Mn1 Mo5 (space group No. 65) by r²SCAN => heat of formation 0.07 eV atom⁻¹
Fe2Ge3 (space group Pcca) by r²SCAN => heat of formation 0.10 eV atom⁻¹
Hf5 N1 Sn3 (space group No. 193) by r²SCAN => heat of formation -0.78 eV atom⁻¹
CaPtCu4 (space group P-6m2) by r²SCAN => heat of formation -0.32 eV atom⁻¹
C4H20B20Te4 (space group P-1) by r2SCAN+rVV10 => heat of formation -0.03 eV atom⁻¹
Nb1 Ta1 Zr1 (space group No. 107) by r²SCAN => heat of formation 0.08 eV atom⁻¹
Al2 Mg1 Rh4 Sc1 (space group No. 123) by r²SCAN => heat of formation -1.04 eV atom⁻¹
Am1 Fr2 O3 (space group No. 36) by r²SCAN => heat of formation -2.14 eV atom⁻¹
F4 Pb1 Ra1 (space group No. 129) by r2SCAN+rVV10 => heat of formation -3.34 eV atom⁻¹
Au2 Ba2 Sb1 (space group No. 12) by r2SCAN+rVV10 => heat of formation -0.89 eV atom⁻¹
BaPt2Al2 (space group I4/mmm) by r²SCAN => heat of formation -1.00 eV atom⁻¹
NiRh2PtAl4 (space group R-3m) by r²SCAN => heat of formation -0.96 eV atom⁻¹
Ag1 Br6 Cs2 Cu2 (space group No. 12) by r2SCAN+rVV10 => heat of formation -1.01 eV atom⁻¹
Au1 Bi2 Sr4 (space group No. 166) by r2SCAN+rVV10 => heat of formation -0.94 eV atom⁻¹
C15H14Cl2N2O2 (space group No. 2) by r2SCAN+rVV10 => heat of formation -0.17 eV atom⁻¹
Au1 C1 Hf1 Ti2 (space group No. 123) by r²SCAN => heat of formation -0.70 eV atom⁻¹